Computed values

Calculations on Cr substituting for Fe in MnFe2Al (space group I4/mmm) (1 in 16) with PBEsol (remark: doubtful: the moment doesn't fit the electron count, so bands are partly filled on this k-mesh) yield a total spin magnetic moment of the cell of 1.883 Bohr magnetons and a largest local magnetic moment (spin contribution) of 2.164 Bohr magnetons.
Calculations on Cd substituting for Fe in CaFeSbO5 (space group C2/c) (1 in 4) with PBEsol yield a total spin magnetic moment of the cell of 6 Bohr magnetons and a largest local magnetic moment (spin contribution) of 3.638 Bohr magnetons.
Calculations on Sb substituting for Se (site 4 of 4) in S2 Se4 Zr3 (space group No. 156) (1 out of 16) with r2SCAN+rVV10 (remark: doubtful: the moment doesn't fit the electron count, so bands are partly filled on this k-mesh) yield a total spin magnetic moment of the cell of 0.556 Bohr magnetons and a largest local magnetic moment (spin contribution) of 0.201 Bohr magnetons.
Calculations on Fe substituting for Cd in NaCl-type cadmium sulfide (1 out of 27) with HSE06 yield a total spin magnetic moment of the cell of 6 Bohr magnetons and a largest local magnetic moment (spin contribution) of 4.029 Bohr magnetons.
With PBEsol, we obtain for the neutral Sb self-interstitial in Al1 As3 In7 Sb5 (space group No. 156) (48-atom simulation cell) (remark: doubtful) a total spin magnetic moment of the cell of 0.375 Bohr magnetons and a largest local magnetic moment (spin contribution) of 0.065 Bohr magnetons.
With MVS, we obtain for vanadium substituting for Ti (site 1 of 2) in h-barium titanate (1 out of 6) a total spin magnetic moment of the cell of 1.022 Bohr magnetons and a largest local magnetic moment (spin contribution) of 0.928 Bohr magnetons.
Calculations on W substituting for Ta in Ba2LuTaO6 (space group Fm-3m) (1 in 4) with LDA (remark: doubtful) yield a total spin magnetic moment of the cell of 0.329 Bohr magnetons and a largest local magnetic moment (spin contribution) of 0.215 Bohr magnetons.
Calculations on a neutral Al vacancy in Al1 As1 In1 Sb1 (space group No. 160) (28-atom simulation cell) with r2SCAN (remark: doubtful: the moment doesn't fit the electron count, so bands are partly filled on this k-mesh) yield a total spin magnetic moment of the cell of 1.517 Bohr magnetons and a largest local magnetic moment (spin contribution) of 0.127 Bohr magnetons.
With vdW-DF-cx, we obtain for a neutral Ag vacancy in Ag1 Ca2 O6 Ru1 (space group No. 146) (40-atom simulation cell) a total spin magnetic moment of the cell of 3 Bohr magnetons and a largest local magnetic moment (spin contribution) of 0.607 Bohr magnetons.
With PBEsol, we obtain for Sc substituting for Ta in fergusonite yttrium tantalate (space group No. 15) (1 out of 4) a total spin magnetic moment of the cell of 2 Bohr magnetons and a largest local magnetic moment (spin contribution) of 0.429 Bohr magnetons.
With PBEsol, we obtain for Lu substituting for Hf in MnHfF6 (space group R-3) (1 in 4) a total spin magnetic moment of the cell of 19 Bohr magnetons and a largest local magnetic moment (spin contribution) of 4.359 Bohr magnetons.
With rVV10, we obtain for N substituting for O (site 2 of 2) in rhenium dioxide trifluoride (space group No. 14) (1 out of 16) (remark: doubtful: the cell isn't fully relaxed) a total spin magnetic moment of the cell of 1 Bohr magnetons and a largest local magnetic moment (spin contribution) of 0.454 Bohr magnetons.